First-principles data

Compound; Space group; Case; Method; Remark; Result
BN; F-43m; Fe on B's site, charge 0, spin 5/2, about Td symmetry, nucleus: B with 4 N at 1.55 to 1.57 Å, 4.44 Å from the atom with the most spin, mean of 12 alike; r2SCAN on HSE06 geometries; in a test radical the isotropic part was over 25% off the all-electron value; "isotropic component of the boron-11 hyperfine interaction -0.10 MHz; ¹¹B anisotropic hyperfine constant b (A∥ = a + 2b) 0.29 MHz"
wurtzite AlN; P63mc; B on Al's site next to Ca on Al's site, charge +1, spin 1, about C1 symmetry, nucleus: B with 3 N at 1.45 to 1.54 Å, part of the defect, 2.82 Å from the atom with the most spin; r2SCAN on HSE06 geometries; in a test radical the isotropic part was over 25% off the all-electron value; "isotropic component of the boron-11 hyperfine interaction 0.21 MHz; ¹¹B anisotropic hyperfine constant b (A∥ = a + 2b) 0.28 MHz"
zircon-type hafnium silicate; -; F dopant on an O site neighboring a B dopant on a Si site, charge -1, spin 1/2, about Cs symmetry, nucleus: B with 3 O at 1.44 to 1.46 Å, part of the defect and with the most spin; r2SCAN on HSE06 geometries; "this charge is never the stable one; in a test radical the isotropic part was over 25% off the all-electron value"; "isotropic component of the boron-11 hyperfine interaction 202 MHz; ¹¹B anisotropic hyperfine constant b (A∥ = a + 2b) 27.2 MHz"
4H-silicon carbide; P63mc; Mg dopant on a Si site neighboring a B dopant on a Si site, 4H polytype, charge -1, spin 1, on the quasi-cubic site of Si and the quasi-cubic site of Si, about C1 symmetry, nucleus: B with 4 C at 1.67 to 1.78 Å, part of the defect, 1.67 Å from the atom with the most spin; DFT-HSE06; "the ground state is unsure; in a test radical the isotropic part was over 25% off the all-electron value"; "isotropic component of the boron-11 hyperfine interaction -10.7 MHz; ¹¹B anisotropic hyperfine constant b (A∥ = a + 2b) 0.90 MHz"
gallium nitride (GaN); -; B dopant on a Ga site neighboring an As dopant on a N site, charge +1, spin 1/2, about Cs symmetry, nucleus: B with 3 N at 1.57 Å and 1 As at 2.22 Å, part of the defect, 2.22 Å from the atom with the most spin; PBEsol on HSE06 geometries; -; "isotropic component of the boron-11 hyperfine interaction -7.33 MHz; ¹¹B anisotropic hyperfine constant b (A∥ = a + 2b) 4.15 MHz; C_Q(¹¹B) 2.04 MHz; spin density integrated over the atom's Voronoi cell 0.062 electrons"
magnesium oxide (MgO); -; Ti dopant on a Mg site neighboring a B dopant on a Mg site, charge +2, spin 1/2, about C1 symmetry, nucleus: B with 3 O at 1.40 Å and 3 Mg at 2.43 Å, part of the defect, 3.67 Å from the atom with the most spin; PBEsol on HSE06 geometries; -; "isotropic component of the boron-11 hyperfine interaction 0.15 MHz; ¹¹B anisotropic hyperfine constant b (A∥ = a + 2b) 0.50 MHz; C_Q(¹¹B) 3.20 MHz; spin density integrated over the atom's Voronoi cell 0.000 electrons"